DFT results

* Ta2Nb3Ti2 (space group R-3m, no. 166), at the lattice parameters of Ta2W3Ti2: r2SCAN density of states within about 0.2 eV of the Fermi level 1.550 states/eV per atom